First-principles data

Within HSE06 ΔSCF on r²SCAN+rVV10 geometries, a C atom (bonded to 2 O and C) of intact adsorbed EtCOOH on dried amorphous SiO2, with strained, exposed Si and 1.4 free OH per nm² (coverage 0.69 per nm²) (remark: not checked against measurements; one small patch, and a learned potential made the glass; the surface is metastable, as it has a lower form; at best metastable, as a reacted form is lower; less sure, as electrons probably drifted into a level that the hole pulls down) is found to have a core-level C 1s binding-energy shift (relative to C bonded to 2 O and C in gaseous EtCOOH) of 1.03 eV.